| Crystal | Space group | System | Method | Remark | Formation energy relative to that of Nb's most stable site (extreme Ni-rich limit, where a native defect costs no energy) [eV] | Formation energy relative to that of Nb's most stable site (extreme Al-rich limit, where a native defect costs no energy) [eV] | Formation energy relative to that of Nb's most stable site (chemical potentials midway between their two extremes) [eV] |
|---|---|---|---|---|---|---|---|
| AlNi | Pm-3m | Nb_{Ni} | r²SCAN | not checked against measurements | 2.28 | 0.22 | 1.25 |